First-principles data

| crystal | symmetry | method | result | experiment |
|---|---|---|---|---|
| sarcopside-type Co3P2O8 | - | r²SCAN+U and HSE06 | electronic permittivity 3.08; ionic permittivity 4.00; refractive index 1.75; birefringence 0.086; reflectance below the gap 0.075; electronic polarisability 14.2 Å³ per formula unit | - |
| Y3AlVS7 | P63 | hybrid DFT (HSE06) | electronic permittivity 6.23; refractive index 2.50; birefringence 0.033; reflectance below the gap 0.183; electronic polarisability 37.5 Å³ per formula unit | - |
| ZrIn2CaO6 | R3, No. 146 | DFT (r2SCAN) | electronic permittivity 4.15; ionic permittivity 9.64; refractive index 2.04; birefringence 0.059; reflectance below the gap 0.116; electronic polarisability 16.1 Å³ per formula unit | - |
| Cs3OCl | Pnma, No. 62 | hybrid DFT (HSE06) | electronic permittivity 3.00; refractive index 1.73; birefringence 0.021; reflectance below the gap 0.072; electronic polarisability 15.9 Å³ per formula unit | - |
| W2NdKO8 | C2/m, No. 12 | DFT (r2SCAN) | electronic permittivity 3.85; ionic permittivity 8.31; refractive index 1.96; birefringence 0.071; reflectance below the gap 0.106; electronic polarisability 19.5 Å³ per formula unit | W2NdKO8 (C2/c): refractive index = 1.857 (at 589 nm) |
| ScBiS3 | P21/m, No. 11 | hybrid DFT (HSE06) | electronic permittivity 7.54; refractive index 2.75; birefringence 0.487; reflectance below the gap 0.217; electronic polarisability 20.5 Å³ per formula unit | - |
| MgBaO2 | Cmcm, No. 63 | hybrid DFT (HSE06) | electronic permittivity 3.45; refractive index 1.86; birefringence 0.019; reflectance below the gap 0.090; electronic polarisability 6.76 Å³ per formula unit | - |
| chalcomenite (CuSeO3·2H2O) | - | r²SCAN and HSE06 | electronic permittivity 2.90; ionic permittivity 2.41; refractive index 1.70; birefringence 0.024; reflectance below the gap 0.068; electronic polarisability 10.3 Å³ per formula unit | refractive index = 1.732 (chalcomenite, at 589 nm) |